First-principles data

triclinic C10H18Br2N4O2Sn (P-1); HSE06+BSE; binding energy of the lowest direct exciton 1.101 eV; energy of the lowest bright exciton 3.781 eV; refractive index at 589 nm with excitons 1.829
KNbO3 (P4mm), -1% biaxial strain in the (110) plane; r²SCAN; energy relative to the unstrained cell 2.330 meV/atom; mean in-plane stress, positive in tension -2.624 GPa
Sr2BO3Br (P321); r²SCAN (remark: doubtful: the cell is unstable against strain in DFT); elastic constant C11 -74.42 GPa; elastic constant C12 162.7 GPa; elastic constant C13 7.88 GPa; elastic constant C33 33.35 GPa; elastic constant C44 -76.41 GPa
tetragonal Ga4Cu8Mn2TiSc (I4/mmm); r²SCAN; formation energy -0.23 eV/atom